1. Sc2In4Te5S3 in Pm: r2SCAN+D3(BJ) (remark: doubtful: the cell and its end members may not have kept one structure) energy of mixing from ScIn2Te4 and ScIn2S4 in the R-3m structure 20.20 meV/atom